First-principles data

compound; symmetry; method; remark; formation enthalpy [eV/atom]
RuGeO₄; Cmmm, orthorhombic; WC; doubtful: it includes the strain energy of another functional's geometry; -1.30
CrPd; P4/mmm, tetragonal; PET-OMat-S (machine-learned potential); -; 0.16
NbPt₂Al₃; P4/mmm, tetragonal; AM05; -; -0.72
Fe₄CoBi₄; I4/m, tetragonal; SOGGA; doubtful: it includes the strain energy of another functional's geometry; 0.22
Sc3FeIn; Pm-3m; r2SCAN-L; doubtful: it includes the strain energy of another functional's geometry; -0.04
ZnIn₄P₄Te; R3m, rhombohedral; PBEsol; -; -0.24
AuZrPO₅; C2/c, monoclinic; MACE-MPA-0 (machine-learned potential); -; -2.30
Ti₄SnSiN₂; P6̄m2, hexagonal; r²SCAN; -; -1.23